{"compound": "gas-phase formation of Ti(NH2NH)Cl3 and CH4 from Ti(CH3)Cl3 and N2H4 by protonolysis", "method": "ωB97X-D3(BJ)", "S(TS) − S(separated reactants) at 298 K and 1 bar on the singlet spin surface [J/(mol K)]": -179.1, "ZPVE term in the enthalpy barrier for the singlet channel with respect to infinitely separated reactants [kJ mol⁻¹]": -1.9}
{"compound": "gas-phase protolytic ligand exchange between Ga(CH3)3 and CH3CH(CH3)OH forming Ga(CH3CH(CH3)O)(CH3)2 and CH4", "method": "ωB97X-D3(BJ)", "S(TS) − S(separated reactants) at 298 K and 1 bar on the singlet spin surface [J/(mol K)]": -179.6, "ZPVE term in the enthalpy barrier for the singlet channel with respect to infinitely separated reactants [kJ mol⁻¹]": -4.4}
{"compound": "gas-phase protolysis Sc(Me-amd)Cp2 + N2H4 → Sc(NH2NH)Cp2 + HMe-amd", "system": "HMe-amd: N,N'-dimethylacetamidine, Me-amd: N,N'-dimethylacetamidinate", "method": "ωB97X-D3(BJ)", "S(TS) − S(separated reactants) at 298 K and 1 bar on the singlet spin surface [J/(mol K)]": -204.9, "ZPVE term in the enthalpy barrier for the singlet channel with respect to infinitely separated reactants [kJ mol⁻¹]": -0.6}
{"compound": "gas-phase reaction MoH2Cp2 + SiCl(OSiH3)3 → MoHCp2Cl + SiH(OSiH3)3", "system": "second reactant: a molecular model of a chloride; surface modeled: silica", "method": "ωB97X-D3(BJ)", "S(TS) − S(separated reactants) at 298 K and 1 bar on the singlet spin surface [J/(mol K)]": -213.3, "ZPVE term in the enthalpy barrier for the singlet channel with respect to infinitely separated reactants [kJ mol⁻¹]": 7.5}
{"compound": "formation of RuH(dmbd)F(CO)2 by gas-phase oxidative addition of HF to Ru(dmbd)(CO)2", "system": "dmbd: 2,3-dimethylbutadiene", "method": "ωB97X-D3(BJ)", "S(TS) − S(separated reactants) at 298 K and 1 bar on the singlet spin surface [J/(mol K)]": -145.4, "ZPVE term in the enthalpy barrier for the singlet channel with respect to infinitely separated reactants [kJ mol⁻¹]": -2.0}
{"compound": "gas-phase reaction BMe2(NHtBu) → BMe2(NH2) + Me2C=CH2", "method": "PBE0-D3(BJ)", "remark": "not checked against measurements", "ΔS^‡ for one step at 298 K, 1 bar [J/(mol K)]": 19}
{"compound": "gas-phase reaction of Rh(CH2CHCH2)(CO) with N2H4 giving the oxidative-addition product Rh(CH2CHCH2)(NH2)2(CO)", "method": "ωB97X-D3(BJ)", "remark": "spin-contaminated", "S(TS) − S(separated reactants) at 298 K and 1 bar on the singlet spin surface [J/(mol K)]": -173.3, "ZPVE term in the enthalpy barrier for the singlet channel with respect to infinitely separated reactants [kJ mol⁻¹]": -4.0}
{"compound": "gas-phase protolysis Sb(N(CH3)2)3 + CH3OH → Sb(N(CH3)2)2(CH3O) + HN(CH3)2", "method": "ωB97X-D3(BJ)", "S(TS) − S(separated reactants) at 298 K and 1 bar on the singlet spin surface [J/(mol K)]": -167.2, "ZPVE term in the enthalpy barrier for the singlet channel with respect to infinitely separated reactants [kJ mol⁻¹]": -4.0}
{"compound": "gas-phase formation of SiBr(CH3)3 and HCl from SiCl(CH3)3 and HBr by protonolysis", "method": "ωB97X-D3(BJ)", "S(TS) − S(separated reactants) at 298 K and 1 bar on the singlet spin surface [J/(mol K)]": -138.1, "ZPVE term in the enthalpy barrier for the singlet channel with respect to infinitely separated reactants [kJ mol⁻¹]": 1.6}
{"compound": "gas-phase ligand exchange MoO2(acac)2 + SiH(CH3)3 → MoH(O)2(acac) + Si(CH3)3(OC(CH3)(CHC(CH3)(O)))", "system": "acac: acetylacetonate", "method": "ωB97X-D3(BJ)", "S(TS) − S(separated reactants) at 298 K and 1 bar on the singlet spin surface [J/(mol K)]": -184.0, "ZPVE term in the enthalpy barrier for the singlet channel with respect to infinitely separated reactants [kJ mol⁻¹]": 2.7}
{"compound": "gas-phase formation of Si(CH3)2(NH2)2 and CH4 from Si(CH3)3(NH2) and NH3 by protonolysis", "method": "ωB97X-D3(BJ)", "S(TS) − S(separated reactants) at 298 K and 1 bar on the singlet spin surface [J/(mol K)]": -159.6, "ZPVE term in the enthalpy barrier for the singlet channel with respect to infinitely separated reactants [kJ mol⁻¹]": 0.6}
{"compound": "the gas-phase protolysis SiHClF2 + HF → SiHF3 + HCl", "method": "ωB97X-D3(BJ)", "S(TS) − S(separated reactants) at 298 K and 1 bar on the singlet spin surface [J/(mol K)]": -141.5, "ZPVE term in the enthalpy barrier for the singlet channel with respect to infinitely separated reactants [kJ mol⁻¹]": 1.7}
{"compound": "gas-phase ligand exchange Ti(CH3)Cl3 + Al(N(CH3)2)3 → Ti(N(CH3)2)Cl3 + Al(N(CH3)2)2(CH3)", "method": "ωB97X-D3(BJ)", "S(TS) − S(separated reactants) at 298 K and 1 bar on the singlet spin surface [J/(mol K)]": -223.4, "ZPVE term in the enthalpy barrier for the singlet channel with respect to infinitely separated reactants [kJ mol⁻¹]": 12.2}
{"compound": "gas-phase formation of BI(CH3)2 and CH4 from B(CH3)3 and HI by protonolysis", "method": "ωB97X-D3(BJ)", "S(TS) − S(separated reactants) at 298 K and 1 bar on the singlet spin surface [J/(mol K)]": -157.4, "ZPVE term in the enthalpy barrier for the singlet channel with respect to infinitely separated reactants [kJ mol⁻¹]": 9.2}
{"compound": "gas-phase formation of MoBrCl3 and HCl from MoCl4 and HBr by protonolysis", "method": "ωB97X-D3(BJ)", "standard entropy of activation at 298 K (p° = 1 bar) on the triplet surface with respect to infinitely separated reactants [J/(mol K)]": -132.5, "zero-point component of ΔH‡ for the S = 1 pathway vs. separated reactants [kJ mol⁻¹]": 4.5}
{"compound": "the gas-phase protolysis SiCl(CH3)3 + CH3SH → SiCl(CH3)2(SCH3) + CH4", "method": "ωB97X-D3(BJ)", "S(TS) − S(separated reactants) at 298 K and 1 bar on the singlet spin surface [J/(mol K)]": -168.0, "ZPVE term in the enthalpy barrier for the singlet channel with respect to infinitely separated reactants [kJ mol⁻¹]": 1.7}
{"compound": "gas-phase reaction Mo(cyclo[CH2CHCHCHCHCHCH])(CO)2 + Si(NH2)(OSiH3)3 → MoH(NHSi(OSiH3)3)(cyclo[CH2CHCHCHCHCHCH])(CO)2", "system": "second reactant: a molecular model of an amino group on oxide; surface modeled: silicon oxynitride", "method": "ωB97X-D3(BJ)", "S(TS) − S(separated reactants) at 298 K and 1 bar on the singlet spin surface [J/(mol K)]": -221.8, "ZPVE term in the enthalpy barrier for the singlet channel with respect to infinitely separated reactants [kJ mol⁻¹]": -6.6}
{"compound": "gas-phase conversion of WO2Cl2 to WO2(SiCl3)Cl via silylation by Si2Cl6 with release of SiCl4", "method": "ωB97X-D3(BJ)", "S(TS) − S(separated reactants) at 298 K and 1 bar on the singlet spin surface [J/(mol K)]": -199.1, "ZPVE term in the enthalpy barrier for the singlet channel with respect to infinitely separated reactants [kJ mol⁻¹]": 2.4}
{"compound": "the gas-phase reaction MoO2(acac)2 + SiH3NHSiH3 → MoO2(N(SiH3)2)(acac) + Hacac", "system": "second reactant: a molecular model of an imide bridge; surface modeled: silicon nitride; Hacac: acetylacetone (enol), acac: acetylacetonate", "method": "ωB97X-D3(BJ) (ωB97X-V for some structures)", "S(TS) − S(separated reactants) at 298 K and 1 bar on the singlet spin surface [J/(mol K)]": -197.4, "ZPVE term in the enthalpy barrier for the singlet channel with respect to infinitely separated reactants [kJ mol⁻¹]": -7.0}
{"compound": "insertion WF6(g) + SiHCl(g) → W(SiHClF)F5(g)", "method": "ωB97X-D3(BJ)", "S(TS) − S(separated reactants) at 298 K and 1 bar on the singlet spin surface [J/(mol K)]": -141.2, "ZPVE term in the enthalpy barrier for the singlet channel with respect to infinitely separated reactants [kJ mol⁻¹]": 5.0}
{"compound": "exchange reaction W(CH3)6(g) + SiH2Cl2(g) → W(CH3)5Cl(g) + SiH2ClCH3(g)", "method": "ωB97X-D3(BJ)", "S(TS) − S(separated reactants) at 298 K and 1 bar on the singlet spin surface [J/(mol K)]": -207.4, "ZPVE term in the enthalpy barrier for the singlet channel with respect to infinitely separated reactants [kJ mol⁻¹]": 12.5}
{"compound": "exchange reaction RhF6(g) + BCl3(g) → RhClF5(g) + BCl2F(g)", "method": "ωB97X-D3(BJ)", "ΔS‡ at 298 K and 1 bar, quartet path, relative to separated reactants [J/(mol K)]": -125.1, "ΔZPE‡ (quartet path, from separated reactants) [kJ mol⁻¹]": -1.1}
{"compound": "gas-phase oxidative addition Rh(hfac)(CO)2 + SiH2Cl2 → RhH(SiHCl2)(hfac)(CO)2", "system": "hfac: hexafluoroacetylacetonate", "method": "ωB97X-D3(BJ)", "S(TS) − S(separated reactants) at 298 K and 1 bar on the singlet spin surface [J/(mol K)]": -172.9, "ZPVE term in the enthalpy barrier for the singlet channel with respect to infinitely separated reactants [kJ mol⁻¹]": 0.8}
{"compound": "gas-phase conversion of CoCl2 to Co(SiH3)Cl via silylation by Si2H6 with release of SiH3Cl", "method": "ωB97X-D3(BJ)", "ΔS‡ at 298 K and 1 bar, quartet path, relative to separated reactants [J/(mol K)]": -146.0, "ΔZPE‡ (quartet path, from separated reactants) [kJ mol⁻¹]": 5.4}